Computed values

DyMn6Sn6 (space group P6/mmm, No. 191) by r²SCAN → enthalpy of formation -0.2 eV per atom